DFT results

Task: estimate the HSE06 on r²SCAN geometries result for a Ga atom (neighbours O at 1.87, 1.87, 1.89 and 2.02 Å; nearest metal Ga at 2.77 Å; 1.95 Å from the defect) at an O vacancy holding one H (charge 0; as H on metal; the missing O was bonded to 4 Ga; nearest metals Ga at 1.6 Å, Ga at 2.0 Å, Ga at 2.2 Å, Ga at 2.2 Å and Ga at 3.3 Å) in amorphous form of Ga2O3 (remark: not checked against measurements; a learned potential made the glass; it may ionize in a larger cell; this method's Ga and In couplings were 30 to 70% too small in two measured radicals; the isotropic part lacks core polarization; this form is never the stable one in HSE06).
Answer: ⁶⁹Ga Fermi-contact hyperfine constant 900 MHz, ⁶⁹Ga principal HFCC (smallest in magnitude) 863 MHz, ⁶⁹Ga HFC tensor principal value of intermediate magnitude 865 MHz and ⁶⁹Ga hyperfine tensor eigenvalue of greatest magnitude 972 MHz

Task: estimate the harmonic transition-state theory on optB88-vdW//rev-vdW-DF2 result for the reaction HF* → F* + H* on N-terminated ε-TaN(10-11) (remark: the same calculation in rev-vdW-DF2 missed its lab check on barriers; no saddle, as the path falls straight to the products; a reactant or product has no intact minimum).
Answer: log10 of the site-normalized backward rate constant in s⁻¹ at unit coverages, 300 °C -10.4

Task: estimate the PBE0-D3(BJ)//ωB97X-D3(BJ) result for the gas-phase dissociation Hf(EtCp)(NMe2)3 → Hf(EtCp)(NMe2)2 + NMe2 (remark: not checked against measurements).
Answer: bond strength (BDE, 0 K) 3.70 eV

Q: What does rev-vdW-DF2 give for COOH* → CO2* + H* on Ru/Si-terminated RuSi(110) with the CsCl structure (remark: not checked against measurements)?
A: The surface reaction energy ΔE, each adsorbate in its own cell is 0.12 eV.

Q: What does LAK on r²SCAN geometries give for an O atom (bonded to 3 In at 2.04 to 2.21 Å) in amorphous In-Ga oxide (In:Ga = 3:1) (defect-free, quenched sample 1) (remark: such values missed their lab check; a learned potential made the glass)?
A: The electric quadrupole coupling constant C_Q of the O-17 nucleus is 1.63 MHz.

Q: What does PBE0-D3(BJ)/SMD//B3LYP-D4 give for the aqueous cleavage of the Si-N bond of Si(NH2)3-NHSiH3 (a cluster model of silicon nitride) by H2F3⁻ (3 further explicit waters, etchant at 1 mol/L, associative path) (remark: this method missed its lab check; the change with temperature is unreliable; probably overstates the barrier, as another protonated group would leave first; ωB97M-V's Si-N barriers are far below those from measured etch rates)?
A: The log10 k (Eyring, per bond, k in s⁻¹, 80 °C, 1 M etchant) is 7.4.

Q: What does transition-state theory on optB88-vdW//r²SCAN+rVV10 give for the reaction Hf(NMe2)4 → C8H23HfN4* + H* (by C-H scission; Hf(NMe2)4 = tetrakis(dimethylamido)hafnium) at a full inhibitor layer of 1,2,4-triazole (bound by triazole → C2H3N3*; 3.8 per nm²), less one molecule per cell, on Ru (0001), bare (10 Pa gas pressure, 1.57 nm² cell) (remark: not checked against measurements; an unconfirmed saddle; with estimated vibrations)?
A: The lg(k/s⁻¹) for the reaction starting from the adsorbed state, 250 °C is 2.8.

Q: What does r²SCAN+rVV10 give for an m-HfO2 (111) slab in vacuum (P21/c, 2 cation layers) (zero adsorbate coverage) (remark: the same calculation in HSE06 missed its lab check; the k-mesh can miss a band edge)?
A: The bulk-referenced ionization potential (average of the two surfaces) is 7.34 eV.